Calculations on an aluminum dopant on an yttrium site next to a nitrogen dopant on an oxygen site in cubic yttrium sesquioxide (Ia-3) (charge -1, on the Y site with 6 O at 2.25 to 2.33 Å, atom: Y with 5 O at 2.16 to 2.44 Å and 1 N at 2.38 Å, 2.4 Å from the defect) with DFT (r2SCAN) yield a ground-state Bader charge of Y of 2.16 e and a change in Y Bader charge relative to the perfect crystal of -0.04 e.